## Zn3Hg5Se4Te4 [No. 8], P1 ordering, 50% unlike pairs
Stillinger-Weber (force field) results
energy relative to the Cm order with 58% unlike pairs: 2.539 meV/atom

## Nb4Se3S5 [No. 8], Cm ordering, 50% unlike pairs
PET-MAD-S 1.6 (machine-learned potential) results
remark: doubtful: it includes the strain energy of another functional's geometry
energy relative to the Cm order with 58% unlike pairs: -0.195 meV/atom